Calculated properties

ClO2Ta in Cmcm, orthorhombic by r2SCAN (remark: without LO-TO splitting) => highest zone-center phonon frequency 673 cm⁻¹
LiSbSr in Pnma, orthorhombic by r2SCAN with spin-orbit coupling => split-off energy of the valence edge in r2SCAN 0.620 eV, spin splitting at the valence edge in r2SCAN 0.000 meV, Rashba coefficient of the valence edge in r2SCAN 0.00 eV Å, spin splitting at the conduction edge in r2SCAN 0.000 meV, Rashba coefficient of the conduction edge in r2SCAN 0.00 eV Å
Fe3Ti in Fm-3m, cubic by r2SCAN => root-mean-square Fermi velocity 3.87 10⁵ m/s, excess of the majority spin's squared plasma frequency over the minority's -2.5 eV²
β-GaInO3 by r2SCAN => electronic permittivity by r2SCAN 3.87
WOCl4 in I4 by r2SCAN+D4 => net magnetic moment 0.00 μB per atom
ScOCl in Pmmn by HSE06 => theoretical band gap 5.99 eV
Ag4I4PbS in P3m1, trigonal by r2SCAN => volume 34.0 Å³ per atom
GeNaP in R3m, rhombohedral by r2SCAN+rVV10 => lowest optical vibration 115 cm⁻¹, highest vibration at Γ, with the longitudinal shift 379 cm⁻¹, frequency of Na in step with its own copies 138 cm⁻¹